Calculated properties

According to DFT-PBEsol, PbGe7 (Pmm2) has a DOS within ~0.2 eV of EF of 0.079 states/eV per atom.
According to PBE0@PBE, 10H-zinc sulphide (P63mc) (-1.5% uniaxial strain along [11-20]) has a calculated band-gap energy of 4.1 eV. In the lab, unstrained ZnS (sphalerite, F-43m) shows a band gap of 3.6 eV.
According to DFT-PBE, TaW6 (I4/mmm) (+1.5% biaxial strain in the (001) plane, other dimensions held) has an energy relative to the unstrained structure of 14.97 meV per atom and an avg. in-plane stress (+ = tension) of 9.522 GPa.
At the DFT (r2SCAN) level, Li2InAs (P63/mmc) (at 2 GPa) shows a DOS within ~0.2 eV of EF of 0.367 states/eV per atom.
At the DFT-PBE level, ordered Hf0.5Zr0.5Se2 (I-4m2) shows an atomic volume of 27 Å³/atom.
According to DFT-PBEsol, TiSeTe (R3m) has a DOS within ~0.2 eV of EF of 0.581 states/eV per atom and an average Fermi velocity of 2.084 10⁵ m/s.
At the DFT (LDA) level, a nanosheet of NbSe2 (niobium diselenide) shows a DOS within ~0.2 eV of EF of 0.884 states/eV per atom.
According to DFT (LDA), B2 MgSc (Pm-3m) (started as CsCl type) has a DOS within ~0.4 eV of EF of 1.136 states/eV per atom.
According to DFT-PBEsol, CdZnSi2O6 (R3) (+1% uniaxial strain along [1-100]) has a unit-cell parameter a of 4.867 Å, a unit-cell edge length c of 14.48 Å, a mass density of 5.573 g/cm^3, a ⟨dNN⟩ of 1.841 Å, a distance from cadmium to the closest atom in its first coordination shell of 2.154 Å and a distance from Cd to its farthest first-shell neighbor of 2.445 Å.
According to DFT-PBEsol, Ba2ScTaO6 (Pmm2) (-3% biaxial strain in the (010) plane, other dimensions held) (remark: doubtful) has a mean clamped-ion dielectric constant of 5.203 and a directionally averaged long-wavelength refractive index of 2.281.
According to DFT (LDA), wurtzite aluminum antimonide (-4.5% biaxial strain in the (0001) plane, other dimensions held) has a conduction-band effective mass of 0.27 m0. As measured, unstrained AlSb (F-43m) has an electron mass of 0.3 m_e (optical).
At the DFT-PBEsol level, Ba2TiSnO6 (P4/mmm) (at 4 GPa) shows a conduction-band effective mass of 0.40 m0.
According to rVV10, WMo3SeTe7 (P3m1) (-1.5% biaxial strain in the (0001) plane) has a mh* (harmonic average over directions) of 1.687 m0, an energy relative to the unstrained structure of 5.394 meV per atom and an avg. in-plane stress (+ = tension) of -2.272 GPa.
According to DFT (r2SCAN), Lu2CH2 (I-4m2) (on the lattice of Y2CH2) has a ⟨dNN⟩ of 2.227 Å and an average of the 5 shortest interatomic distances from the Lu site of 2.265 Å.
At the DFT-PBE level, ordered AlP0.8Sb0.2 (I-4) shows a calculated direct band gap of 1.666 eV.
According to DFT (r2SCAN), Sc2AlN3 (P-3m1) has an elastic-constant Debye temperature TD of 924.8 K.
According to GFN1-xTB (tight binding), ordered Sn0.1Si0.4Ge0.5 (R3m) (remark: without LO-TO splitting) has a top zone-centre optical mode of 348 cm^-1.
According to DFT (LDA), TaNb5N6 (Cm) has an atomic volume of 11 Å³/atom.
At the GFN1-xTB (tight binding) level, rutile ruthenium(IV) oxide (+2.4% biaxial strain in the (001) plane, other dimensions held) shows an energy relative to the unstrained structure of 14.95 meV per atom and an avg. in-plane stress (+ = tension) of 8.017 GPa.
At the DFT (r2SCAN) level, La2O3 (lanthana) (Ia-3) (on the lattice of Gd2O3) shows a calculated direct band gap of 4.010 eV. Experimentally, La2O3 (C-form, Ia-3) has an optical gap of 5.6 eV (film, onset of strong absorption, UV absorption edge).
According to DFT-PBEsol, Ti3VSi4 (Pmmm) has an atomic volume of 14 Å³/atom.
According to PET-OMat-S (machine-learned potential), Y2Re4SiGeC2 (Amm2) has an atomic volume of 16 Å³/atom.
According to PW91, Fe2CoNiB4 (Pm) (+2% biaxial strain in the (001) plane) has a calculated band-gap energy of 0.0 eV.
At the PBE+D3(BJ) level, TaWS2Se2 (P-6m2) (+1.6% uniaxial strain along [11-20]) shows an atomic volume of 20 Å³/atom.